Simulation summary

Sc2RuIr (space group Fm-3m)
functional: vdW-DF3-opt1
density of electronic states g(E) within roughly 0.2 eV on either side of the Fermi level: 0.432 states/eV per atom
mean Fermi velocity ⟨v<sub>F</sub>⟩: 7.705 10⁵ m/s

BaIrSiO6 (space group P312), -2% uniaxial strain along [11-20]
functional: optB86b-vdW
density of electronic states g(E) within roughly 0.2 eV on either side of the Fermi level: 0.649 states/eV per atom
spin polarization ratio near the Fermi energy: 28.26 %
maximum atom-resolved spin moment: 0.767 μB

Y<sub>4</sub>AsBiSb<sub>2</sub> (space group Cmmm, no. 65), -3.6% biaxial strain in the (001) plane
functional: r²SCAN
density of electronic states g(E) within roughly 0.2 eV on either side of the Fermi level: 0.123 states/eV per atom
strain energy: 33.70 meV atom⁻¹
direction-averaged in-plane stress σ<sub>ip</sub> (positive for tension): -5.419 GPa

SnY3C (space group Pm-3m)
functional: AM05
density of electronic states g(E) within roughly 0.2 eV on either side of the Fermi level: 0.428 states/eV per atom